Q: What does r²SCAN give for PtGaF6 in P-1?
A: The elastic constant (C24) is -24.2 GPa, the elastic constant (C25) is 15.5 GPa, the elastic constant (C26) is -4.7 GPa, the elastic constant (C34) is 6.5 GPa, the elastic constant (C35) is -8.6 GPa and the elastic constant (C36) is -6.4 GPa.

Q: What does r²SCAN give for BaSrCu2O4 in P4/mmm?
A: The elastic constant (C11) is 237 GPa, the elastic constant (C12) is 114 GPa, the elastic constant (C13) is 53.2 GPa, the elastic constant (C33) is 180 GPa, the elastic constant (C44) is 54.7 GPa and the elastic constant (C66) is 100 GPa.

Task: estimate the r²SCAN result for IrZnB in P2_1/m.
Answer: elastic constant (C11) 433 GPa, elastic constant (C12) 105 GPa, elastic constant (C13) 212 GPa, elastic constant (C22) 302 GPa, elastic constant (C23) 124 GPa and elastic constant (C33) 357 GPa

Task: estimate the r²SCAN result for AgAu5Sb6 in C2/m.
Answer: elastic constant (C46) 25.5 GPa

Q: What does r2SCAN+rVV10 give for AuAlSe2 in Ibam?
A: The elastic constant (C44) is 14.5 GPa, the elastic constant (C55) is 19.2 GPa and the elastic constant (C66) is 17.1 GPa.

Task: estimate the r²SCAN result for ordered RuSe0.5S1.5 in P2_1.
Answer: elastic constant (C44) 98.0 GPa, elastic constant (C55) 98.0 GPa, elastic constant (C66) 97.5 GPa, elastic constant (C15) -3.7 GPa, elastic constant (C25) -1.7 GPa and elastic constant (C35) -6.6 GPa

Task: estimate the r²SCAN result for SrRu2GeN in Cmcm.
Answer: elastic constant (C11) 173 GPa, elastic constant (C12) 107 GPa, elastic constant (C13) 121 GPa, elastic constant (C22) 307 GPa, elastic constant (C23) 102 GPa and elastic constant (C33) 228 GPa

Task: estimate the r2SCAN+rVV10 result for Sr2AsH in P2_1/c.
Answer: elastic constant (C11) 58.7 GPa, elastic constant (C12) 32.3 GPa, elastic constant (C13) 15.5 GPa, elastic constant (C22) 89.0 GPa, elastic constant (C23) 24.3 GPa and elastic constant (C33) 61.0 GPa